m-hafnium oxide, C replacing O, O site with Hf coordination number 3 and average bond distance 2.08 Å, supercell moment 0 μB for charge +4, 1 μB for charge +3, metastable atomic arrangement for charge +4
functional: HISS
remark: it has rearranged away from the named sites; from an extrapolated curve; such barriers missed their lab check, and real ones can be far lower
classical barrier for electron capture at charge state +4 (configuration-coordinate diagram): 1.15 eV

β-silicon nitride, H–O defect pair (H$_\text{i}$–O$_\text{i}$), total magnetic moment 1 μB for q = 0 and 0 μB for q = -1, metastable configuration at q = -1
functional: HISS
remark: one charge is never the lowest (negative U); from an extrapolated curve; such barriers missed their lab check, and real ones can be far lower
classical hole capture barrier at charge -1 from the configuration coordinate diagram: 0.06 eV